## 2H-WSe2 (P63/mmc) with Os on 4.17% of the W sites (6.7×10²⁰ cm⁻³), bulk layered crystal, periodic array of neutral dopants, at the undoped r2SCAN+rVV10 lattice, site symmetry mm2, no spin-orbit coupling
r²SCAN on r²SCAN+rVV10 geometries results
remark: not checked against measurements
change in energy on doping of the fourth-lowest level of the split conduction band edge: 0.068 eV
relative spectral weight of the fourth-lowest level of the split CB edge: 11 %

## O diffusion along the Σ5 (210)[001] symmetric tilt grain boundary in fcc Au
RPBE results
remark: the same calculation in r2SCAN missed its lab check
total activation energy for diffusion along [001]: 0.26 eV
total activation energy for diffusion along [1-20]: 0.34 eV
minimum activation energy over directions, referenced to bulk diffusion: -0.30 eV
difference between grain-boundary and bulk activation energies plus segregation energy (lowest-barrier direction): -0.75 eV

## AlRh (space group Pm-3m, #221), phosphorus trapped by the aluminum vacancy, 8 Rh and 6 Al around the phosphorus atom
DFT (r2SCAN) results
QTAIM atomic charge q(P): -0.16 e
P Bader volume: 12.7 Å3

## ordered Mg0.25Zn0.75Se (space group P-43m, #215), Ta_{Mg}, atomically ordered alloy
DD-RSH-CAM results
remark: spin-orbit coupling matters here, and is left out; less sure for a partly filled d or f shell
transition level ε(2+/3+) measured from the VBM: 0.79 eV
transition level ε(2+/3+) measured down from the CBM: 2.59 eV
transition level ε(+/2+) measured from the VBM: 1.30 eV
transition level ε(+/2+) measured down from the CBM: 2.07 eV
transition level ε(0/+) measured from the VBM: 3.03 eV
transition level ε(0/+) measured down from the CBM: 0.34 eV

## germanium vacancy (V_Ge) near the interface of SiO2 with (001)-oriented Si0.5Ge0.5 biaxially strained to match silicon, 3.3 Å from interface 2 on the Si0.5Ge0.5 side, at a site with 2 Ge and 2 Si nearest neighbours
TASK results
remark: one site in one model; shallow levels aren't counted; a nearby site is lower; a lower state of another sort isn't counted
stable charge from the valence band maximum to the conduction band minimum of Si0.5Ge0.5: -1 e

## amorphous indium-zinc oxide (1:3 In:Zn), O atom (bonded to 3 In and 1 Zn; 3.65 Å from the defect) at an O vacancy holding one H (charge +1; as H on metal; the missing O was bonded to 1 In and 3 Zn; nearest metals In at 1.8 Å, Zn at 2.1 Å, Zn at 2.2 Å, Zn at 2.2 Å and In at 3.3 Å)
HSE06 on r²SCAN geometries results
remark: such values missed their lab check; a learned potential made the glass
¹⁷O quadrupolar coupling constant C_Q: -2.38 MHz

## Cl⁻ + WOCl3·py channel in gas-phase DEA to the pyridine adduct WOCl4·py, py: pyridine
PBE0-D3(BJ)//ωB97X-D3(BJ) results
remark: not checked against measurements
thermochemical threshold at 0 K: -1.10 eV

## Ti5Si3 (space group P63/mcm), N migration by the interstitial mechanism
RPBE on rescaled r²SCAN geometries results
remark: not checked against measurements
Em (3D diffusion, without ZPE): 4.10 eV
activation energy for three-dimensional migration including r2SCAN zero-point energy: 4.09 eV